r2SCAN with half a core hole gives an O atom (of a hydroxyl; neighbours Ga at 1.93 Å (which has 4 O), In at 2.23 Å (6 O); H at 0.980 Å; 0.98 Å from the defect) at interstitial H (charge +1; as a hydroxyl; nearest metals Ga at 2.5 Å, In at 2.7 Å, Ga at 2.9 Å, Ga at 3.2 Å and In at 3.2 Å) in amorphous ternary oxide containing indium and gallium in a mole ratio of 3 to 1 (1 eV broadening, energy scale calibrated to ZnO's measured peak) (remark: not checked against measurements; a learned potential made the glass) a maximum cross-section σ_max of the 1st of 2 O K-edge absorption peaks of 1.09 Mb and a σ_peak (O K-edge, 2nd of 2 peaks) of 1.16 Mb. rev-vdW-DF2 predicts that CH3C(C)CH adsorbed on Ru(0001) already carrying 2.0 CN adsorbates per square nanometre (1.02 nm² cell) (remark: this method missed its lab check on clean surfaces) has a reaction energy of formation from gaseous CH4 and gaseous H2 of 2.91 eV and a change in E_ads with respect to the pristine surface (positive = less strongly bound) of 0.01 eV. GGA-PBEsol gives polar orthorhombic (Pca21) HfO2 with Ca on 3.12% of the cation sites, compensating vacancies on 1.56% of the O sites and uncompensated vacancies on 1.56% of the O sites (stress-free, one quasi-random Hf31CaO62 cell, lowest unconstrained path found for polarization reversal in 32 formula units) (remark: not checked against measurements; a path that begins at a vacancy wasn't tried) an energy barrier for polarization reversal of 54.3 meV per formula unit. ωB97M(2) with measured sublimation enthalpies and rev-vdW-DF2's formation energy of the solid gives the reaction Pt(acac)2(g) + 2 SiH3Cl(g) → PtSi(s) + 2 CH3C(O)CHCCH2(g) + SiCl2(g) + 2 H2(g) + 2 H2O(g) (acac: acetylacetonate) (remark: the same calculation in ωB97M-V missed its lab check) a ΔHr at 298 K of 1.98 eV. HSE06 on r2SCAN geometries predicts that an O atom (bonded to 4 In; to 3 In and 1 Zn without the defect; 2.50 Å from the defect) at interstitial H (charge -1; as H on metal; nearest metals Zn at 1.7 Å, In at 2.3 Å, In at 2.4 Å, In at 2.5 Å and In at 3.0 Å) in amorphous In-Ga-Zn-O (In:Ga:Zn = 4:1:1) (remark: such values missed their lab check; a learned potential made the glass; usually not the lowest form at this charge; includes a lasting rearrangement of the glass) has a ¹⁷O quadrupole coupling constant (C_Q) of -1.63 MHz. r2SCAN+rVV10 gives wurtzite Zn0.67Mg0.33O with Sr on 8.33% of the cation sites (stress-free, one quasi-random Zn28Mg16Sr4O48 cell) (remark: not checked against measurements) a squared thickness-mode coupling factor k_t² of 15.8 %. r²SCAN predicts that flat (110) face of RuSi in the CsCl structure, with no adatoms or overlayer (96 Å² surface cell) (remark: not checked against measurements) has a fraction of reflected electrons with conserved in-plane wavevector of 1 and a fraction of electrons undergoing interband reflection of 0.15. RPBE//r2SCAN+rVV10 gives the removal of one surface atom as AsCl3(g) on initially bare GaAs(110), after adsorbing 11.8 Cl per nm² (1.35 nm² cell) (remark: not checked against measurements; a rebuilt layer, which a real surface needn't reach; an upper bound) a removal energy at the easiest site found, with any ligands taken from the surface of 0.30 eV.